Compound & Symmetry & System & Theory & Remark & Result \\
\hline
bare, unpassivated (110) RuAl & - & surface Al atom (bonded to 6 Ru and 2 Al, and to O of the adsorbate; 0.1 Å above the adsorbate-free surface's top heavy atom) beside intact adsorbed Ti(OMe)4, surface coverage 1.00 nm⁻² & r2SCAN ΔSCF on r2SCAN+rVV10 geometries & its lab check passed, but had no case like this & Al 2p3/2 binding energy shift relative to the substrate peak 0.63 eV; ΔBE_initial(Al 2p3/2) vs. substrate peak 0.66 eV; final-state (screening) contribution to the Al 2p3/2 binding energy shift from the substrate line -0.03 eV \\
4H-SiC & P63mc & Fe on Si's site, on the 2b site with 4 C neighbours at a mean 1.89 Å & HSE06 & - & closest iron–carbon distance, charge state +1 1.93 Å; distance of the Fe atom from the lattice site, charge +1 0.02 Å; closest iron–carbon distance, charge state 0 1.97 Å; distance of the Fe atom from the lattice site, charge 0 0.01 Å; closest iron–carbon distance, charge state -2 2.04 Å; distance of the Fe atom from the lattice site, charge -2 0.01 Å \\
organosilicate glass (SiCOH) with 25% of the bridging O atoms replaced by CH2 (Si32C16O48H32 supercell) & - & reaction Si-O + HBr → Si-Br + H-O of one molecule with one Si-O bond, at one Si–O–Si linkage of 130°, 1.63 Å breaking bond selected for a low-energy saddle point, target Si bonded to 3 O and 1 C, leaving O to 2 Si & r2SCAN on r2SCAN+rVV10 geometries & not checked against measurements; the glass is a bond-switching model & pre-reactive complex energy relative to the separated reactants (free molecule and empty glass) 0.02 eV \\
vapor-phase conversion of SiF4 and SiH2Cl2 into SiClF3 and SiH2ClF by exchange of ligands & - & - & transition-state theory with Eckart tunneling on ωB97M-V//ωB97X-D3(BJ) & not checked against measurements & log10 of the fraction of collisions leading to reaction at 100 °C (high-pressure limit) -25.6; log10 of the fraction of collisions leading to reaction at 200 °C (high-pressure limit) -21.2; log10 of the fraction of collisions leading to reaction at 300 °C (high-pressure limit) -18.3; log10 of the fraction of collisions leading to reaction at 400 °C (high-pressure limit) -16.2 \\
a-GaZnO (Ga:Zn = 1:2) & - & Zn atom (bonded to 4 O; 2.83 Å from the defect) at interstitial H (charge +1; as a hydroxyl; nearest metals Ga at 2.4 Å, Zn at 2.5 Å, Zn at 2.5 Å, Zn at 2.6 Å and Zn at 2.8 Å) & r2SCAN & such values missed their lab check; a learned potential made the glass; includes a lasting rearrangement of the glass & ⁶⁷Zn quadrupolar coupling constant C_Q 17.6 MHz; EFG asymmetry parameter η 0.26 \\
diamond cubic elemental silicon & Fd-3m & substitutional Zr dopant (ZrSi), neutral, Zr relaxed off-center, defect concentration 1 × 10²⁰ cm⁻³, 300 K, RTA & PBEsol (partly with r2SCAN force constants) + T-matrix and Boltzmann transport & the same calculation in r2SCAN missed its lab check; from a small supercell, whose images affect the defect strongly & phonon frequency at 50% cumulative lattice thermal conductivity 1.1 THz; phonon mean free path at 50% cumulative thermal conductivity 1900 nm \\
bare W(110) slab & - & reaction HfCp(OMe)3 → Hf(C5H5)(OMe)2* + OMe* (HfCp(OMe)3 = (cyclopentadienyl)trimethoxohafnium) at a full inhibitor layer of acetic acid (bound by AcOH → C2H3O2* + ½ H2; 7.4 per nm²), less one molecule per cell,, 1.48 nm² periodic slab, gas held at 10 Pa & transition-state theory on r2SCAN+rVV10 & not checked against measurements; from a constrained structure, not a true saddle; the inhibitors move aside, over an unknown barrier; with estimated vibrations & lg(A/s⁻¹) for the forward reaction of the adsorbed reactant, T = 250 °C 8.2; decadic logarithm of the rate coefficient in s⁻¹ for reaction out of the adsorbed state at 250 °C -24.8 \\
bare monoclinic ZrO2(-111) & - & surface Zr atom (bonded to 6 O, and to Cl of the adsorbate; 1.4 Å below the adsorbate-free surface's top heavy atom; one of 2 alike) beside reacted AlCl3 (split into AlCl2 (on O and Zr) and Cl (on Zr)), coverage 0.75 per nm² & PBEsol ΔSCF on r2SCAN+rVV10 geometries & its lab check passed, but had no case like this; its calibration, in a metal, may not carry over; other products may be lower; less sure for a transition metal in a compound & Zr 3d5/2 core-level binding energy (CLBE, from the surface's pre-adsorption vacuum level, aligned to one measured peak) 186.42 eV \\
the gas-phase dissociative ionization e⁻ + Hf(NH2) → Hf⁺ + NH2 + 2 e⁻ & - & - & ωB97M-V//ωB97X-D3(BJ) & not checked against measurements; spin-contaminated; an atom's spin-orbit lowering may be too small & thermochemical reaction threshold ΔE(0 K) 10.86 eV \\
calcium–manganese neutral-atom pair in isolation & - & lowest of the calculated electronic states & scalar-relativistic r2SCAN & - & energy of the next electron configuration found above the lowest at 2 Å separation 0.60 eV; energy of the next electron configuration found above the lowest at 2.2 Å separation 0.35 eV; energy of the next electron configuration found above the lowest at 2.4 Å separation 0.11 eV; energy of the next electron configuration found above the lowest at 2.6 Å separation 0.38 eV; energy of the next electron configuration found above the lowest at 2.8 Å separation 0.35 eV \\
rutile TiO2 with 2 Ga for Ti and 2 interstitial Li in 8 formula units & - & lowest arrangement found, stress-free, space group C2, the ideal rutile cell's axes a ≤ b, single domain at 0 K and fixed strain & PBEsol & the same calculation in r2SCAN+rVV10 missed its lab check; functionals give different forms of the rutile cell; undoped rutile TiO2 comes out much too soft & dielectric constant along c between fields of ±1 MV/cm 46.9; induced dipole moment per unit volume at 1 MV/cm along +c or −c, whichever is dielectrically stiffer 4.04 μC cm⁻²; energy-storage density W at E = 1 MV/cm (E ∥ c, stiffer polarity) 2.01 J/cm³; induced dipole moment per unit volume at 1 MV/cm along +c or −c, whichever is dielectrically softer 4.09 μC cm⁻²; stored energy density at 1 MV/cm along c (softer field polarity) 2.04 J/cm³ \\
CH2N on the (111) surface of molybdenum & - & - & rev-vdW-DF2 & - & sum of net atomic Bader charges over the adsorbate -1.13 e; work function change upon adsorption at one adsorbate per 1.2 nm² -0.10 eV; largest harmonic frequency of the adsorbed species 3020 cm-1 \\
the reaction CH2CHCC* → CHCHCC* + H* on Al/Ir-terminated IrAl(110) & - & - & harmonic transition-state theory on optB88-vdW//rev-vdW-DF2 & the same calculation in rev-vdW-DF2 missed its lab check on barriers & log10 kf(200 °C) in s⁻¹ 9.6; log10 kf(300 °C) in s⁻¹ 10.3; log10 kf(400 °C) in s⁻¹ 10.8; log10 of the reverse reaction rate per site in s⁻¹ at unit coverages and 300 °C 5.6 \\
zinc–osmium neutral-atom pair in isolation & - & spin-polarized (unrestricted), lowest state found & scalar-relativistic PBE0 & unlike r2SCAN's & number of unpaired electrons (nα − nβ) at r = 1.4 Å 0.00 \\
(0001) face of ruthenium with 25% of its hcp hollows filled by oxygen in a 2×2 superstructure & - & C atom (bonded to 3 H and C; 2.4 Å above the adsorbate-free surface's top heavy atom) of intact adsorbed Si(OEt)4, surface coverage 0.99 nm⁻² & PBEsol ΔSCF on r2SCAN+rVV10 geometries & not checked against measurements; the hole is probably overscreened in this small cell & core-level C 1s binding-energy shift (relative to C bonded to 3 H and C in gaseous Si(OEt)4, after adding the adsorbate-free surface's work function) -0.42 eV \\
amorphous mixed oxide of indium, gallium and zinc in the atomic proportions 1:3:2 & - & O atom (bonded to 2 Ga and 1 Zn at 1.83 to 2.00 Å), defect-free, melt-quenched sample 2 & LAK on r2SCAN geometries & such values missed their lab check; a learned potential made the glass & ¹⁷O quadrupolar coupling constant C_Q 5.00 MHz \\